{"compound": "Rb2O8IBr", "space_group": "#119", "method": "r2SCAN meta-GGA", "effective mass of electrons [m_0]": 0.74}
{"compound": "Cu2CdPbTe4", "space_group": "#121", "method": "HSEsol", "theoretical Eg [eV]": 0.0}
{"compound": "MgZr3C", "space_group": "#221", "method": "SCAN", "electronic density of states near the Fermi level (within about 0.2 eV) [states/eV per atom]": 0.492}
{"compound": "Ag2SnBiTe4", "space_group": "#74", "system": "Imma chemical order, 46% hetero-pairs", "method": "WC", "remark": "doubtful: it includes the strain energy of another functional's geometry", "total energy with respect to the P2/m-ordered phase [meV per atom]": 2.652}